Within r2SCAN+rVV10, a surface O atom (bonded to Si; accepting an H bond from N, accepting an H bond from O; 0.4 Å below the adsorbate-free surface's top heavy atom) beside reacted trimethyl(pyrrolidino)silane (turned into C7H18NSi (with H from the slab, with no bond to the surface)) on amorphous SiO2 surface with OH at an areal density of 4.1 nm⁻² (surface coverage 0.69 nm⁻²) (remark: one small patch, and a learned potential made the glass; the surface is metastable, as it has a lower form; other products may be lower) is found to have an O-Si bond distance of 1.58 Å, a H···A distance as acceptor A in O–H···A of 1.70 Å and a H···A distance as acceptor A in N–H···A of 1.46 Å.